Calculated properties

[r²SCAN+U] Fe9O10 (P-1): second-order elastic constant C44 = 70.0 GPa, second-order elastic constant C55 = 66.3 GPa, second-order elastic constant C66 = 53.5 GPa, second-order elastic constant C14 = -4.5 GPa, second-order elastic constant C15 = 5.5 GPa, second-order elastic constant C16 = -3.6 GPa